r2SCAN predicts that an In atom (bonded to 6 O; 2.75 Å from the defect) at interstitial H (charge -1; as a hydroxyl; nearest metals Zn at 2.5 Å, Ga at 2.7 Å, Zn at 2.7 Å, In at 2.8 Å and Zn at 2.8 Å) in amorphous InGaZnO4 (a-InGaZnO4) (remark: such values missed their lab check, which had only other elements; a learned potential made the glass; metals trap two of the electrons, and in HSE06 such forms are almost never as stable as charge +1; includes a lasting rearrangement of the glass) has an indium-115 quadrupolar coupling C_Q of -278 MHz and a η_Q of 0.43.